{"compound": "tetragonal thallium lanthanum fluoride TlLaF4", "space_group": "P4/mmm", "method": "r²SCAN", "shear modulus [GPa]": 25, "Young's modulus [GPa]": 66}
{"compound": "monolayer TiS3 on Rh(111)", "method": "r²SCAN+rVV10 with HSE06 band edges", "remark": "the sheet didn't stay whole; this method failed a lab check: a barrier's change between two contacts, against spectra", "electron barrier [eV]": 0.202, "hole barrier [eV]": 0.913}
{"compound": "KAs(001)/Na2S(110) heterojunction, fit 2", "method": "r²SCAN+rVV10 with HSE06 band edges", "valence offset (film less substrate) [eV]": 2.80, "conduction offset (film less substrate) [eV]": 0.558}
{"compound": "hexagonal BN(0001) covered by Cr2AlC(0001)", "method": "r²SCAN+rVV10", "remark": "this method failed a lab check: work of separation", "work of separation [J/m²]": 0.966}
{"compound": "WSTe/WSeTe heterobilayer", "method": "HSE06 with r²SCAN's spin-orbit shift", "calculated lower sheet's gap [eV]": 1.49, "calculated upper sheet's gap [eV]": 1.65}
{"compound": "P63/m Si3N4(0001) on R-3m CdCl2(0001)", "method": "r²SCAN+rVV10", "work of separation [J/m²]": 0.278, "shortest distance across [Å]": 2.95, "interface dipole [eV]": 0.752}
{"compound": "R-3m LiRhO2(10-14) on F-43m NbFeSb(100)", "method": "r²SCAN+rVV10", "work of separation [J/m²]": 2.74, "shortest distance across [Å]": 1.78, "interface dipole [eV]": 0.686}
{"compound": "Mg in contact with InGaP2(110)", "method": "r²SCAN with HSE06 band edges", "remark": "this method failed a lab check: a barrier's change between two contacts on one III–V crystal; this method failed a lab check: a barrier's change between two nitrides or other such compounds on Si or Ge", "electron barrier [eV]": 0.594, "hole barrier [eV]": 1.14}
{"compound": "Ca4Bi2O(001)/Si(100) heterojunction, fit 2", "method": "r²SCAN+rVV10 with HSE06 band edges", "valence offset (film less substrate) [eV]": 0.192, "conduction offset (film less substrate) [eV]": -0.000483}
{"compound": "Sm in contact with Cd2SeTe(001)", "method": "r²SCAN with HSE06 band edges", "remark": "this method failed a lab check: a barrier's change between two contacts on one III–V crystal; this method failed a lab check: a barrier's change between two nitrides or other such compounds on Si or Ge; 4f levels left out", "electron barrier [eV]": -0.00544, "hole barrier [eV]": 1.10}
{"compound": "WSi2 on InAs(110)", "method": "r²SCAN", "interface energy [J/m²]": 1.98}
{"compound": "orthorhombic hafnium zirconium nitride HfZr2N", "space_group": "Cmc2_1", "method": "r²SCAN", "density [g/cm³]": 8.69, "energy above competing phases [meV/atom]": 16, "cohesive energy [eV/atom]": 6.66, "states at Fermi level [per eV per atom]": 0.61}
{"compound": "monoclinic aluminium tantalate (AlTaO4)", "space_group": "C2/m", "method": "r²SCAN", "density [g/cm³]": 6.41, "energy above competing phases [meV/atom]": 7, "cohesive energy [eV/atom]": 7.02, "expt.": "AlTaO4 (alumotantite, Pbcn): density = 7.47 g/cm³"}
{"compound": "InOBr/SbI3 heterobilayer", "method": "r²SCAN+rVV10", "binding energy [meV/Å²]": 8.88, "spacing [Å]": 3.63, "interface dipole [eV]": 0.00104}
{"compound": "Ag(110) covered by Pt2Ge3(100)", "method": "r²SCAN+rVV10", "work of separation [J/m²]": 2.12, "shortest distance across [Å]": 2.60, "contact potential [eV]": 0.467}
{"compound": "P42/mnm TaO2(100) on Fm-3m MgO(100)", "method": "r²SCAN+rVV10", "shortest distance across [Å]": 1.97, "interface dipole [eV]": 1.45}
{"compound": "Fm-3m PrH2(110) on Cm AlGa3N4(010) [wurtzite (11-20)]", "method": "r²SCAN+rVV10", "remark": "this method failed a lab check: work of separation", "work of separation [J/m²]": 1.75}
{"compound": "MoSe2/HfS3 heterobilayer", "method": "HSE06 with r²SCAN's spin-orbit shift", "calculated lower sheet's gap [eV]": 1.94, "calculated upper sheet's gap [eV]": 1.79}
{"compound": "Fm-3m Li2S(110) on Ia-3 La2O3(110)", "method": "r²SCAN+rVV10 with HSE06 band edges", "valence offset (film less substrate) [eV]": 1.13, "conduction offset (film less substrate) [eV]": 0.545}
{"compound": "AlAs(110) covered by ZrH2(101)", "method": "r²SCAN+rVV10", "shortest distance across [Å]": 2.06, "interface dipole [eV]": -0.499}
{"compound": "Rb3AuO(110) covered by Au(111)", "method": "r²SCAN+rVV10", "remark": "this method failed a lab check: work of separation", "work of separation [J/m²]": 0.646}
{"compound": "MoO3(100) covered by ScGe(010)", "method": "r²SCAN+rVV10", "shortest distance across [Å]": 2.07, "interface dipole [eV]": -3.74}
{"compound": "Nb2GaC(0001) contact on Ca2Pt3O8(0001)", "method": "r²SCAN+rVV10 with HSE06 band edges", "remark": "this method failed a lab check: a barrier's change between two metals on one substrate", "electron barrier [eV]": 0.755, "hole barrier [eV]": 2.21}
{"compound": "Na(111) covered by Pt(111), fit 4", "method": "r²SCAN+rVV10", "work of separation [J/m²]": 2.19, "shortest distance across [Å]": 2.69, "contact potential [eV]": 3.12}
{"compound": "P-3m1 ThCu2P2(0001) on P63/mmc MoSe2(0001)", "method": "r²SCAN+rVV10", "work of separation [J/m²]": 0.563, "shortest distance across [Å]": 2.80, "interface dipole [eV]": 0.00173}
{"compound": "hexagonal MoS2(0001) covered by δ-NbN(100)", "method": "r²SCAN+rVV10", "remark": "this method failed a lab check: work of separation", "work of separation [J/m²]": 0.843}
{"compound": "orthorhombic La-Ga compound La3Ga4", "space_group": "Immm", "method": "r²SCAN+rVV10", "energy of formation [eV per atom]": -0.75}
{"compound": "C2/m Ni3Sn4(100) on Immm Sr2PdO3(001)", "method": "r²SCAN+rVV10", "remark": "this method failed a lab check: work of separation", "work of separation [J/m²]": 1.45}
{"compound": "cementite (Fe3C)", "space_group": "Pnma", "method": "r²SCAN", "work of adhesion to MgO(001) by r2SCAN [J/m²]": 1.00, "energy of the interface with MgO(001) by r2SCAN [J/m²]": 2.40, "wetting ratio with MgO(001) by r2SCAN": 0.22}
{"compound": "SmSI(0001) covered by LaCu2(10-11)", "method": "r²SCAN+rVV10", "remark": "this method failed a lab check: work of separation", "work of separation [J/m²]": 0.447}
{"compound": "trigonal Si3N4(10-10)/SrN2O6(110) heterojunction", "method": "r²SCAN+rVV10 with HSE06 band edges", "valence offset (film less substrate) [eV]": 2.55, "conduction offset (film less substrate) [eV]": 2.92}
{"compound": "SrCuAs(10-10) covered by Ag3PO4(100)", "method": "r²SCAN+rVV10", "work of separation [J/m²]": 1.81, "shortest distance across [Å]": 2.11, "interface dipole [eV]": 2.15}